First-principles data

amorphous HfO₂ with 6.7 OH/nm², reaction MoO2Cl2 → MoO2Cl* + Cl* at a full inhibitor layer of acetylacetone (enol) (bound by Hacac + OH* → C5H7O2* + H2O; 3.3 per nm²), less one molecule per cell,, 10 Pa gas pressure, 1.19 nm² cell | transition-state theory on r2SCAN+rVV10 (remark: not checked against measurements; from a constrained structure, not a true saddle; one patch of a glass that a learned potential made; the inhibitors move aside, over an unknown barrier; the top may be a constrained point on the way into the layer; the top of the way in, as none of the reaction's own was located; with estimated vibrations) | log10 of the first-order rate constant for reaction of the adsorbed species, in s⁻¹, at 400 °C 5.4